First-principles data

compound, space group, system, theory, remark, result
alpha-quartz SiO2, "P3221, #154", "N at an interstitial site, charge -2, spin 1/2, about C1 symmetry, nucleus: N with 2 Si at 1.73 to 1.76 Å, part of the defect and with the most spin", DD-PBE0 on HSE06 geometries, this charge is never the stable one, isotropic ¹⁴N hfcc 21.8 MHz; axial part b of the ¹⁴N hyperfine interaction (A∥ = a_iso + 2b) 36.1 MHz; ¹⁴N nuclear quadrupole coupling constant 4.65 MHz; atomic spin population (Voronoi partitioning) 0.753 electrons
chlorine interstitial (Cl_i) in a-In-Ga-Zn-O with In:Ga:Zn = 2:1:2, -, "where the charge -1 state is a chloride ion with Cl bound to one Zn at 2.57 Å and one In at 2.58 Å, Fermi energy at the conduction band edge, relative to half a Cl2 molecule", r2SCAN, a learned potential made the glass; not checked against measurements; one site in one model, ΔEf (charge -1) -1.42 eV
the reaction Al(CH3CH(CH2)CH3)2(CH2CHCH2)* → Al(CH3CH(CH2)CH3)2* + CH2CHCH2* on Al/Co-terminated CoAl(110), -, -, rev-vdW-DF2, this method puts whole depositions too far uphill; a bond is so stretched that an adsorbate may be little more than its pieces; the program warned about an electronic state, ΔEr (each adsorbed species calculated separately) -0.21 eV
isolated neutral V–I diatomic system, -, "lowest state identified, negative values mean the iodine end is negative", scalar-relativistic r2SCAN, -, μ at 2.2 Å separation -2.90 D
the gas-phase dissociation RhCp(OH2) → RhCp + H2O, -, -, ωB97M-V//ωB97X-D3(BJ), not checked against measurements, bond dissociation energy at 0 K 0.53 eV
model 3 of the SiO2/Si(001) interface, -, "O atom (bonded to 2 Si at 1.63 to 1.65 Å with an angle of 133°; 3.0 Å from the defect's centre; 1.4 Å into the amorphous SiO2 from the interface) at a Si dangling bond (backed by three Si, a centre of the Pb family) with P in place of the Si (charge 0; 0.8 Å into the Si from the interface) in a stack", HSE06, one small model of the interface, ground-state IAO charge of O -0.91 e
"isolated slab of 8 cation layers cleaved from bulk α-Ga2O3 (corundum, R-3c) along the (01-12) plane", -, "indices in the a, b, c = 5.0, 5.0, 13.4 Å setting, adsorbate-free", r2SCAN+rVV10, not checked against measurements; the k-mesh can miss a band edge, ionization energy averaged over both surfaces 6.97 eV; E_vac − E_CBM averaged over both faces 4.03 eV; theoretical electronic band gap (counting any surface states) 2.94 eV
amorphous In-Ga-O with In:Ga = 3:1, -, "O atom (neighbours Ga at 1.86 Å (which has 4 O), In at 2.13 Å (5 O), In at 2.21 Å (5 O); 2.43 Å from the defect) at an O vacancy (charge +2; the missing O was bonded to 3 In and 1 Ga; nearest metals In at 2.2 Å, Ga at 2.3 Å, In at 2.3 Å, In at 2.8 Å and Ga at 3.1 Å)", r2SCAN, "not checked against measurements; a learned potential made the glass; without the cell's charged background, about 0.2 eV higher per unit of positive charge; with the core hole its sign may differ", initial-state O 1s core-level binding energy shift relative to the O average in the defect-free film 0.62 eV; initial-state O 1s core-level binding energy shift relative to the same atom in the defect-free structure 0.66 eV
zinc-blende AlAs, F-43m, "interstitial H, charge -1, atom: As with 4 Al at 2.41 to 2.44 Å, 2.8 Å from the defect", HSE06 ΔSCF on r2SCAN geometries, such values missed their lab check, As 3d BE shift vs. pristine crystal -0.59 eV
"In-Ga-Zn oxide (amorphous, 2:3:1 metal atomic ratio)", -, "In atom (bonded to 6 O; 2.72 Å from the defect) at an O vacancy holding two H (charge +2; as one H on metal and a hydroxyl; the missing O was bonded to 2 In, 1 Ga and 1 Zn; nearest metals Ga at 1.8 Å, In at 2.2 Å, Zn at 2.5 Å, In at 2.5 Å and In at 3.6 Å)", r2SCAN, "not checked against measurements; a learned potential made the glass; without the cell's charged background, about 0.2 eV higher per unit of positive charge; with the core hole its sign may differ", initial-state In 1s core-level binding energy shift relative to the In average in the defect-free film 0.08 eV; initial-state In 1s core-level binding energy shift relative to the same atom in the defect-free structure 0.25 eV
Si(OMe)4 adsorbed on bare Cu(111), -, "adsorbed without dissociation, 1.14/nm²", rev-vdW-DF2, -, shortest adsorbate–surface O–Cu distance 2.36 Å
gaseous Si(OH)3⁺, -, "singlet, cation of: trihydroxosilicon", ωB97X-D3(BJ), -, center-to-ligand Si-O separation 1.566 Å; angle O-Si-O 120 deg
dissociative electron attachment to gas-phase C2H5Br yielding H⁻ and CH3CHBr, -, parent molecule: bromoethane, r2SCAN-D4//ωB97X-D3(BJ), not checked against measurements, 0 K thermochemical threshold energy 3.24 eV
the reaction SiH2Cl* → SiH2* + Cl* on Si-terminated tetragonal WSi2(112), -, -, RPBE//rev-vdW-DF2, not checked against measurements, ΔEr (each adsorbed species calculated separately) -0.38 eV
single molybdenum adatom on Ru(0001) whose surface layer is a quarter In, -, -, PBEsol, the added element's arrangement is assumed, "minimum adatom–Ru distance in the ground-state adsorption geometry 2.33 Å; Δz from the clean surface's topmost atom, at the most stable binding site 1.00 Å; Bader charge in the ground-state adsorption site 0.40 e; adatom spin moment magnitude (Hirshfeld) at the preferred adsorption site 0.00 Bohr magnetons"
low-density amorphous InGaZnO4 (5.24 g/cm³), -, "O atom (bonded to 1 In, 1 Ga and 1 Zn; 3.37 Å from the defect) at an O vacancy (charge +2; the missing O was bonded to 1 In, 1 Ga and 1 Zn; nearest metals Ga at 2.1 Å, In at 2.4 Å, Zn at 2.4 Å, Zn at 2.8 Å and In at 3.2 Å)", r2SCAN, such values missed their lab check; a learned potential made the glass, electric quadrupole coupling constant C_Q of the O-17 nucleus 5.15 MHz; quadrupolar asymmetry parameter ηQ 0.36
cubic Co, "Fm-3m, #225", "self-supporting film (orientation (100), thickness 0.52 nm), 3 monolayers, 300 K, transport along [001]", r2SCAN on rescaled PBEsol geometries, not checked against measurements, width-normalized ballistic conductance at ΔEF = -0.2 eV 8.33 G₀/nm; width-normalized ballistic conductance at ΔEF = -0.1 eV 7.76 G₀/nm; width-normalized ballistic conductance at ΔEF = +0.1 eV 7.93 G₀/nm; width-normalized ballistic conductance at ΔEF = +0.2 eV 7.97 G₀/nm
gaseous Si(SiMe3)Cl2⁻, -, "singlet, anion of: dichloro(trimethylsilyl)silicon", ωB97X-D3(BJ), -, ZPE correction 3.118 eV
gas-phase dissociative electron attachment e⁻ + SiMe3(NEtMe) → SiMe2(NEtMe)⁻ + CH3, -, -, r2SCAN-D4//ωB97X-D3(BJ), not checked against measurements, 0 K thermochemical threshold energy 2.84 eV
AlN, -, Au at an interstitial site, HSE06, -, "shortest Au–N bond length, q = +2 1.97 Å; shortest Au–N bond length, q = +1 1.96 Å; shortest Au–N bond length, q = -1 2.11 Å"
Cu2O(100) with 5.6 bridging OH per nm² (a model of copper's native oxide), -, "reaction [C2H5O]* + MoCl5 → Cl* + [C2H5O]MoCl4 at a full inhibitor layer of ethanol (bound by EtOH + OH* → C2H5O* + H2O; 5.6 per nm²), less one molecule per cell,, 1.43 nm² cell", r2SCAN+rVV10, "not checked against measurements; from a constrained structure, not a true saddle", ETS relative to the separated reactants -1.35 eV; reaction barrier from the adsorbed state 0.58 eV
Co(CO)4 adsorbed on the Si-terminated CoSi2(111) surface, -, -, detailed balance with unit sticking on optB88-vdW//rev-vdW-DF2, the same calculation in rev-vdW-DF2 missed its lab check on binding energies, common logarithm of the desorption rate coefficient k_des in s⁻¹ at 200 °C 0.8; common logarithm of the desorption rate coefficient k_des in s⁻¹ at 300 °C 4.0; common logarithm of the desorption rate coefficient k_des in s⁻¹ at 400 °C 6.2
HfZrO4, Pc, "N on O's site next to Ta on Hf's site, polar orthorhombic phase, Hf and Zr in alternate (001) planes, charge 0, at a 4-fold site of O, C1 symmetry, atom: the defect's N, with 1 Ta, 2 Zr, 1 Hf and 4 O as neighbours", r2SCAN, -, highest local vibrational mode (LVM) frequency with only this atom allowed to move 703 1/cm; Einstein wavenumber along the intermediate principal axis (all other atoms fixed) 612 1/cm; lowest principal Einstein frequency of the atom with the rest of the lattice held fixed 517 1/cm
SiFI3* → SiFI2* + I* on the Si-terminated TaSi2(10-12) surface, -, -, harmonic transition-state theory on r2SCAN+rVV10//rev-vdW-DF2, the same calculation in rev-vdW-DF2 missed its lab check on barriers, log₁₀ of the forward rate constant kf (s⁻¹) at 200 °C 10.3; log₁₀ of the forward rate constant kf (s⁻¹) at 300 °C 10.7; log₁₀ of the forward rate constant kf (s⁻¹) at 400 °C 11.0; log₁₀ of the surface reaction probability per collision from the gas phase at 300 °C -1.4